Calculated properties

| Compound | Symmetry | Case | Functional | Result |
|---|---|---|---|---|
| Ba2SrCu3O7 | Pmmm | (101)-oriented surface | r2SCAN | work function Φ 4.13 eV |
| In3Mo8O8 | P6_3/m | - | r2SCAN | mean atomic volume 14.1 Å³/atom |
| AuAl5Si4 | P-4m2 | - | r2SCAN | density 3.78 g cm⁻³; decomposition energy ΔEd (compound minus competing phases) 172 meV per atom; E_coh 3.98 eV/atom; density of states at the Fermi energy 0.19 per eV per atom |
| B28C3 | P1 | start: r²SCAN | GW (G₀W₀@r²SCAN) | calculated E_gap 2.38 eV |
| Ga2IrO6 | P21212 | - | r2SCAN | mean atomic volume 10.2 Å³/atom |
| LiB2CN | Pnma | - | AFQMC on cohesion (with the RPA's size correction) | AFQMC atomization energy per atom 5.61 eV/atom; correlation share of E_coh 33 % |
| Li2BeCl4 | R-3 | - | r²SCAN0 | magnetic moment per atom 0.00 Bohr magnetons per atom |
| FePtInO5 | P2/m | - | r²SCAN+U | density 7.43 g cm⁻³; decomposition energy ΔEd (compound minus competing phases) 125 meV per atom |